crystal	case	method	remark	result
non-crystalline SiO2 with 4.1 surface OH groups per square nanometer	reaction CH3O3S* + H2O → MeSO3H + OH* at a full inhibitor layer of methanesulfonic acid (bound by MeSO3H + OH* → CH3SO3* + H2O; 3.4 per nm²), 1.45 nm² supercell, gas pressure 10 Pa	transition-state theory on r2SCAN+rVV10	this method missed its lab check on layers' densities and losses; one patch of a glass that a learned potential made; the loss may only thin the layer; the slab has a lower form	common logarithm of the net per-site reaction rate in s⁻¹ at 150 °C, competition from other reactions ignored -3.7; common logarithm of the net per-site reaction rate in s⁻¹ at 250 °C, competition from other reactions ignored -3.1; common logarithm of the net per-site reaction rate in s⁻¹ at 350 °C, competition from other reactions ignored -2.6; common logarithm of the net per-site reaction rate in s⁻¹ at 450 °C, competition from other reactions ignored -2.2
non-crystalline Al2O3 with 7.2 surface OH groups per square nanometer	reaction O-H* + Hf(NMe2)4 → O-Hf(NMe2)3* + HNMe2 (Hf(NMe2)4 = tetrakis(dimethylamido)hafnium) at a full inhibitor layer of butylphosphonic acid (bound by BuPO3H2 + OH* → PC4H10O3* + H2O; 5.4 per nm²), less one molecule per cell,, 1.11 nm² supercell, gas pressure 10 Pa	transition-state theory on r2SCAN+rVV10	not checked against measurements; from a constrained structure, not a true saddle; one patch of a glass that a learned potential made; the final products' energy is unknown; the reference layer relaxed to a lower form; the slab has a lower form; with estimated vibrations	common logarithm of the net per-site reaction rate in s⁻¹ at 150 °C, competition from other reactions ignored -62.3; common logarithm of the net per-site reaction rate in s⁻¹ at 250 °C, competition from other reactions ignored -51.5; common logarithm of the net per-site reaction rate in s⁻¹ at 350 °C, competition from other reactions ignored -44.0
non-crystalline HfO2 with 6.7 surface OH groups per square nanometer	reaction [C2H2N3]* + Hf(NMe2)4 → NMe2* + [C2H2N3]Hf(NMe2)3* (Hf(NMe2)4 = tetrakis(dimethylamido)hafnium) at a full inhibitor layer of 1,2,4-triazole (bound by triazole + OH* → C2H2N3* + H2O; 4.2 per nm²), less one molecule per cell,, 1.19 nm² supercell, gas pressure 10 Pa	transition-state theory on optB88-vdW//r2SCAN+rVV10	not checked against measurements; from a constrained structure, not a true saddle; one patch of a glass that a learned potential made; the product can fall back, so it assumes a further step that takes 1 s; with estimated vibrations	common logarithm of the net per-site reaction rate in s⁻¹ at 150 °C, competition from other reactions ignored -8.3; common logarithm of the net per-site reaction rate in s⁻¹ at 250 °C, competition from other reactions ignored -10.6; common logarithm of the net per-site reaction rate in s⁻¹ at 350 °C, competition from other reactions ignored -12.2
TiN(100) (clean surface)	reaction [C4H3S]* + Ru(tmm)(CO)3 → [C4H3S]Ru(tmm)(CO)2* + CO (Ru(tmm)(CO)3 = tricarbonyl(trimethylenemethane)ruthenium) at a full inhibitor layer of thiophene (bound by thiophene → C4H3S* + ½ H2; 3.9 per nm²), 1.78 nm² supercell, gas pressure 10 Pa	transition-state theory on optB88-vdW//r2SCAN+rVV10	not checked against measurements; with estimated vibrations	common logarithm of the net per-site reaction rate in s⁻¹ at 150 °C, competition from other reactions ignored -12.9; common logarithm of the net per-site reaction rate in s⁻¹ at 250 °C, competition from other reactions ignored -10.9; common logarithm of the net per-site reaction rate in s⁻¹ at 350 °C, competition from other reactions ignored -9.5
Ru(0001) (clean surface)	reaction [C4H9S]* + AlMe2(OiPr) → Me* + [C4H9S]AlMe(OiPr) (AlMe2(OiPr) = isopropoxodimethylaluminium) at a full inhibitor layer of butanethiol (bound by BuSH → C4H9S* + ½ H2; 5.7 per nm²), 1.57 nm² supercell, gas pressure 10 Pa	transition-state theory on optB88-vdW//r2SCAN+rVV10	not checked against measurements; from a constrained structure, not a true saddle; with estimated vibrations	common logarithm of the net per-site reaction rate in s⁻¹ at 150 °C, competition from other reactions ignored -24.2; common logarithm of the net per-site reaction rate in s⁻¹ at 250 °C, competition from other reactions ignored -20.1; common logarithm of the net per-site reaction rate in s⁻¹ at 350 °C, competition from other reactions ignored -17.2
non-crystalline Si3N4 with 4.3 surface NH2 and 4.3 surface NH per square nanometer	reaction [C2H2N3]* + HfCp(NMe2)3 → NMe2* + [C2H2N3]Hf(C5H5)(NMe2)2 (HfCp(NMe2)3 = (cyclopentadienyl)tris(dimethylamido)hafnium) at a full inhibitor layer of 1,2,4-triazole (bound by triazole + NH2* → C2H2N3* + NH3; 3.4 per nm²), 1.16 nm² supercell, gas pressure 10 Pa	transition-state theory on HSE06-D3(BJ)//r2SCAN+rVV10	not checked against measurements; from a constrained structure, not a true saddle; its edge-sharing tetrahedra may be unusually reactive; one patch of a glass that a learned potential made; the separated products may be too high; the slab has a lower form; with estimated vibrations	common logarithm of the net per-site reaction rate in s⁻¹ at 150 °C, competition from other reactions ignored -8.0; common logarithm of the net per-site reaction rate in s⁻¹ at 250 °C, competition from other reactions ignored -7.2; common logarithm of the net per-site reaction rate in s⁻¹ at 350 °C, competition from other reactions ignored -6.7
W(110) (clean surface)	reaction Mo(CO)6 → Mo(CO)5* + CO* at a full inhibitor layer of butylphosphonic acid (bound by BuPO3H2 → PC4H10O3* + ½ H2; 5.4 per nm²), 1.48 nm² supercell, gas pressure 10 Pa	transition-state theory on rev-vdW-DF2//r2SCAN+rVV10	not checked against measurements; a structure isn't fully relaxed; an inhibitor lifts off the surface, over an unknown barrier; from a constrained structure, not a true saddle; includes a rearrangement of the surface; the final products' energy is unknown; the inhibitors move aside, over an unknown barrier; with estimated vibrations	common logarithm of the net per-site reaction rate in s⁻¹ at 150 °C, competition from other reactions ignored -61.2; common logarithm of the net per-site reaction rate in s⁻¹ at 250 °C, competition from other reactions ignored -50.0; common logarithm of the net per-site reaction rate in s⁻¹ at 350 °C, competition from other reactions ignored -42.3
bare Mo(110)	reaction Mo(NtBu)2(NMe2)2 → Mo(NtBu)(NMe2)2* + NtBu* (Mo(NtBu)2(NMe2)2 = bis(tert-butylimido)bis(dimethylamido)molybdenum) at a full inhibitor layer of bis(dimethylamino)dimethylsilane (bound by SiMe2(NMe2)2 → SiC6H17N2* + ½ H2; 2.0 per nm²), 1.54 nm² cell, gas at 10 Pa	transition-state theory on r2SCAN+rVV10	not checked against measurements; from a constrained structure, not a true saddle; its electronic state is in doubt; the final products' energy is unknown; with estimated vibrations	common logarithm of the net per-site reaction rate in s⁻¹ at 150 °C, competition from other reactions ignored -70.5; common logarithm of the net per-site reaction rate in s⁻¹ at 250 °C, competition from other reactions ignored -58.2; common logarithm of the net per-site reaction rate in s⁻¹ at 350 °C, competition from other reactions ignored -49.9
bare Cu(111)	reaction [C6H5S]* + Ru(tmm)(CO)3 → [C6H5S]Ru(tmm)(CO)2* + CO (Ru(tmm)(CO)3 = tricarbonyl(trimethylenemethane)ruthenium) at a full inhibitor layer of benzenethiol (bound by PhSH → C6H5S* + ½ H2; 5.4 per nm²), 1.48 nm² cell, gas at 10 Pa	transition-state theory on r2SCAN+rVV10	not checked against measurements; from a constrained structure, not a true saddle; the final products' energy is unknown; with estimated vibrations	common logarithm of the net per-site reaction rate in s⁻¹ at 150 °C, competition from other reactions ignored -110.0; common logarithm of the net per-site reaction rate in s⁻¹ at 250 °C, competition from other reactions ignored -89.1; common logarithm of the net per-site reaction rate in s⁻¹ at 350 °C, competition from other reactions ignored -74.9
hydroxylated monoclinic ZrO2(-111), with 4.5 bridging OH per nm²	reaction O-H* + Ru(tmm)(CO)3 → O-Ru(CO)3(tmm·H)* (Ru(tmm)(CO)3 = tricarbonyl(trimethylenemethane)ruthenium) at a full inhibitor layer of aniline (bound by aniline + OH* → C6H6N* + H2O; 2.3 per nm²), 1.33 nm² cell, gas at 10 Pa	transition-state theory on r2SCAN+rVV10	not checked against measurements; from a constrained structure, not a true saddle; the product can fall back, so it assumes a further step that takes 1 s; the true top may be higher; with estimated vibrations	common logarithm of the net per-site reaction rate in s⁻¹ at 150 °C, competition from other reactions ignored -15.6; common logarithm of the net per-site reaction rate in s⁻¹ at 250 °C, competition from other reactions ignored -15.2; common logarithm of the net per-site reaction rate in s⁻¹ at 350 °C, competition from other reactions ignored -14.9